DFT results

[TASK] Cu₂B₂Se₃S [C2]: computed excess of the least direct gap over the band gap in TASK = 0.00 eV
[r2SCAN+U with the gap of HSE06, with independent particles] Ni2GeO4 [Fd-3m]: film's extinction coefficient k at 365 nm = 0.00, film's refractive index n at 365 nm = 2.11
[vdW-DF-cx] Ag2CdSiSe2S2 [C2]: formation energy = -0.36 eV/atom
[HSE] Hf₃GeO₈ [I4̄2m]: static dielectric constant = 21.7
[r2SCAN+rVV10] Mg2TeSe [P-4m2]: shear modulus = 15 GPa, Young's modulus = 40 GPa
[HSE06 with spin-orbit coupling where it matters, over all directions] beta-GeS2 [P21/c], carriers: electrons: mean electron effective mass = 0.79 m_e
[phonons at Γ and the response to a field (r2SCAN)] Al₂GeS [I4̄2d]: static permittivity, as AMSET was given it = 12.2, polar phonon's effective energy = 47 meV
[r²SCAN] LuHf4N5 [R-3m]: formation energy = -1.94 eV/atom